SiHN(C(CH3)(NCH3))(CH3)/Ir(111) was studied in r2SCAN+rVV10//rev-vdW-DF2 (remark: the same calculation in rev-vdW-DF2 missed its lab check), where its reaction energy of formation from gaseous CH4, NH3, SiH4 and H2 equals 0.93 eV.
the gas-phase dissociative electron attachment e⁻ + TeBr(NH2) → Te(NH2)⁻ + Br was studied in r2SCAN-D4//ωB97X-D3(BJ) (remark: not checked against measurements), where its 0 K thermochemical threshold energy equals 0.83 eV.
SiHI2 adsorbed on Ni/Si-terminated NiSi(111) was studied in rev-vdW-DF2 (remark: this method missed its lab check; some starts fell apart, so it may be short-lived), where its formation energy (gas-phase references: HI, SiH4, H2) equals -2.79 eV.
Within ωB97M-V//ωB97X-D3(BJ), ion-pair production in the gas phase (e + SbHCl2 → SbHCl⁺ + Cl⁻ + e) (remark: not checked against measurements) is found to have a 0 K thermochemical threshold energy of 8.16 eV.
Within HSE06 hybrid DFT, Si dangling bond back-bonded to two Si and one O near the Al2O3/Si(001) interface (0.6 Å into the Si from interface 2, the lower (001) face of Si against Al2O3, total charge 0, reaction: Si• + H2 → Si-H + H) (remark: one path at one site in one model; the released atom ends up bonded, not free; this method missed its lab check) is found to have an EIS relative to neutral DB + H2(g) of 0.13 eV, a TS energy referenced to the separated reactants, neutral dangling bond and gas-phase H2 of 1.06 eV and a ΔE_rxn (separated reactants → separated products) of 1.04 eV.
Within ωB97M(2)//PBE0-D3(BJ), the gas-phase reaction CF2CCHC(CF2)OH → CF2CCHC(CF2)O + H is found to have a reaction enthalpy at 298 K of 339.5 kJ mol⁻¹.
An O atom (of a hydroxyl; neighbours Ga at 1.92 Å (which has 4 O), Ga at 1.93 Å (5 O); H at 0.968 Å; 0.97 Å from the defect) at interstitial H (charge +1; as a hydroxyl; nearest metals Ga at 2.5 Å, Ga at 2.6 Å, Ga at 2.9 Å, Ga at 3.0 Å and Ga at 3.3 Å) in amorphous Ga2O3 (a-Ga2O3) (broadening = 1 eV, energy calibrated to expt. ZnO peak) was studied in r2SCAN with half a core hole (remark: such values missed their lab check; a learned potential made the glass), where its photon energy at which the O K-edge absorption cross section first reaches 0.25 Mb equals 535.01 eV, its O K-edge XAS centroid (528–548 eV) equals 540.35 eV, its O K-edge XANES peak energy (peak 1 of 2) equals 537.4 eV and its O K-edge XAS peak position (peak 2 of 2) equals 542.8 eV.
Within DFT (PBEsol), a H monomer on Cu(111) (remark: the same calculation in r2SCAN+rVV10 missed its lab check on barriers) is found to have an activation energy for adatom hopping along the easiest direction of 0.139 eV.